Computed values

hydroxylated wurtzite ZnO(0001), with 5.6 bridging OH per nm², surface O atom (bonded to H and Zn, and to B of the adsorbate; donating an H bond to O; 0.6 Å above the adsorbate-free surface's top heavy atom) beside reacted B2H6 (rearranged), coverage 0.92 per nm² | r2SCAN ΔSCF on r2SCAN+rVV10 geometries (remark: its lab check passed, but had no case like this; the slab has an unscreened polarization field; other products may be lower) | final-state term of ΔE<sub>B</sub>(O 1s) relative to the substrate peak 1.29 eV